DFT results

an m-Hf₀.₅Zr₀.₅O₂ (-111) slab in vacuum (P21/c, 6 cation layers) (Hf and Zr in alternate planes, with 2 H2O taken up on each face, doped with 1 Si for Hf per 44 Å² cell, dopants in the second cation layer at the face with the higher vacuum level before doping) was studied in LDA on r2SCAN+rVV10 geometries (remark: not checked against measurements), where its Si substitution energy referenced to α-cristobalite (taken up) and monoclinic HfO₂ (given off) equals 1.455 eV per Si.

Within transition-state theory with Eckart tunneling on ωB97M-V//ωB97X-D3(BJ), the vapor-phase conversion of HfI₄ and SiH(CH₃)₃ into HfHI₃ and SiI(CH₃)₃ by exchange of ligands (remark: not checked against measurements) is found to have a log10 of the ratio of reaction rate to collision rate at 100 °C in the high-pressure limit of -18.4, a log10 of the ratio of reaction rate to collision rate at 200 °C in the high-pressure limit of -15.7, a log10 of the ratio of reaction rate to collision rate at 300 °C in the high-pressure limit of -13.9 and a log10 of the ratio of reaction rate to collision rate at 400 °C in the high-pressure limit of -12.6.

Within PBE0-D3(BJ)/SMD//B3LYP-D4, SiO₂ etching by aqueous HF₂⁻ plus NH₄⁺ (cluster Si(OSiH₃)₂(OH)-OH, Si-O bond broken) (3 further explicit waters, etchant at 1 mol/L, its parts already together, associative path) (remark: this method missed its lab check) is found to have a Gibbs energy ΔG of the Si–O bond-breaking transition state TS3 at 25 °C referenced to infinitely separated reactants of 39.4 kJ mol⁻¹ and a Gibbs free energy of the product complex relative to the separated reactants at 25 °C of 10.1 kJ mol⁻¹.

A Ga atom (bonded to 4 O; 2.44 Å from the defect) at interstitial H (charge -1; as a hydroxyl; nearest metals Zn at 2.2 Å, Zn at 2.3 Å, Ga at 2.4 Å, Ga at 2.5 Å and Zn at 2.6 Å) in amorphous Ga-Zn oxide (Ga:Zn = 1:1) was studied in r²SCAN (remark: such values missed their lab check; a learned potential made the glass; metals trap two of the electrons; includes a lasting rearrangement of the glass), where its nuclear quadrupole coupling constant C_Q of ⁷¹Ga equals 22.1 MHz and its ηQ equals 0.67.

a single Y atom inserted into an amorphous SiCN:H network with 21 at.% H (charge +2, Fermi level at mid-gap, mean over cells' lowest sites) was studied in PBEsol on r2SCAN geometries (remark: not checked against measurements; the glass is a bond-switching model; the guest binds to a flaw of the glass in some cells; the glass settled further in some cells; charge or spin leaves the guest in some cells), where its solution energy with respect to elemental bulk Y equals -1.19 eV and its solution energy with a gas-phase Y atom as reference equals -5.80 eV.

Within rev-vdW-DF2, an ordered monolayer of the carboxylic acid C19H38O2 (R-COOH → RCOO* + ½ H2, R = octadecyl) on bare Ta(110) (remark: this kind of calculation missed its lab check; at one density or more, a carboxylate has bent over, and binds through its carbon too) is found to have a grafting density giving the lowest per-molecule energy (of 3.72, 4.35 and 5.21) of 3.72 molecules/nm².

Within DD-PBE0 on HSE06 geometries, the S_Si–Zn_Si center in diamond cubic elemental silicon (charge +1, spin 1/2, about Cs symmetry, nucleus: Si with 3 Si at 2.33 to 2.35 Å and 1 Zn at 2.34 Å, 3.97 Å from the atom with the most spin) (remark: probably depends on the cell's size) is found to have a Voronoi spin population of the atom of 0.008 electrons.

Arᵢ diffusion in Ni₃Si (trinickel silicide) (Pm-3m) (at rest Ar takes a site of Si and pushes that atom out) was studied in RPBE on rescaled r2SCAN geometries (remark: not checked against measurements; the lowest interstitial has a host atom off its site, which may take a high barrier to reach; in the undisturbed crystal it would dissolve less, bind to vacancies more strongly and perhaps move faster; the small cell strains the interstitial, raising its energy; the small cell strains the saddle, raising its energy; reaching this path from the most stable site may cost more), where its classical energy barrier to three-dimensional migration (no ZPE) equals 0.69 eV and its 3D diffusion barrier with r2SCAN zero-point correction equals 0.69 eV.

Within rev-vdW-DF2//r2SCAN+rVV10, a neutral S atom on Si's site in H-covered Si(001)-2×1, strained by +3.0% in its plane (2.51 nm² cell) (remark: r2SCAN+rVV10 missed its lab check; may include the trapping of the dopant's carrier; the dopant has lost some of that site's bonds) is found to have a segregation energy from layer 9 to layer 6, negative if favorable of 0.01 eV.

Within r2SCAN+rVV10, an isolated slab with 6 metal-atom layers built from bulk ferroelectric Pca21 Hf₀.₅Zr₀.₅O₂ in the (010) orientation (polar axis c, Hf and Zr in alternate planes, with 1 × (O replaced by NH) on each face per 27 Å² cell) (remark: not checked against measurements; the bare film is only metastable; sensitive to the arrangement of H) is found to have an ionization potential change ΔI compared with the bare slab (bulk valence band top to vacuum level, both faces averaged) of -0.84 eV.

Within r2SCAN+rVV10, the point defect Ptᵢ in 1T-hafnium(IV) sulfide (remark: this charge state isn't settled) is found to have a Pt–S nearest-neighbour bond length for charge +2 of 2.40 Å.

brookite TiO₂(111) (Pbca, free-standing slab, 4 cation layers) (indexed on a 9.2 × 5.4 × 5.1 Å cell, with 4 H2O taken up on each face per 74 Å² cell) was studied in one-shot HSE06 on r2SCAN+rVV10 orbitals and geometries (remark: this method missed its lab check; sensitive to the arrangement of H; the k-mesh can miss a band edge), where its IP (bulk VBM, average of both sides) equals 7.37 eV.

Within r2SCAN on r2SCAN+rVV10 geometries, a Cl atom (bonded to Ga of the surface) of reacted AlCl3 (split into AlCl2 (on Ga and O) and Cl (on Ga)) on bare (010)-oriented β-Ga₂O₃ surface (coverage 0.73 per nm²) (remark: the surface is metastable, as it has a lower form; other products may be lower) is found to have an atoms-in-molecules (AIM) charge on Cl in the ground state of -0.58 e, an atoms-in-molecules (AIM) charge on Cl with the core vacancy present and its charge counted of 0.12 e and a change in adsorbate Bader electron population from the ground state to the core-hole state (overestimates electron transfer) of 0.28.

Within HSE06 on r2SCAN geometries, a Zn atom (bonded to 5 O; 3.66 Å from the defect) at an O vacancy holding two H (charge 0; as two H on metals; the missing O was bonded to 2 In and 1 Zn; nearest metals Zn at 1.8 Å, In at 1.9 Å, In at 2.4 Å, In at 3.1 Å and Zn at 3.6 Å) in amorphous In-Zn oxide (In:Zn = 1:2) (remark: such values missed their lab check; a learned potential made the glass) is found to have a ⁶⁷Zn NQCC (C_Q) of -29.9 MHz.

Within HSE, In on Hf's site in HfO2 (P42/nmc) is found to have an In displacement from the ideal lattice site, charge state +1 of 0.14 Å.

Within r²SCAN, an O vacancy with added H near the interface of amorphous ZrO2 on amorphous Al2O3 (0.1 Å into the amorphous Al2O3 from interface 1) (remark: one site in one model; the passivant doesn't stay bonded at the defect; its depth differs with its charge; this method missed its lab check) is found to have an O–H bond length in charge state +3 of 0.996 Å, a harmonic O-H stretching-mode wavenumber (q = +3) of 3085 cm-1, an anharmonic O–H stretching frequency, charge state +3 of 2710 cm-1, a harmonic O-D stretch wavenumber at charge state +3 of 2246 cm-1 and an anharmonic O-D LVM wavenumber, q = +3 of 2051 cm-1.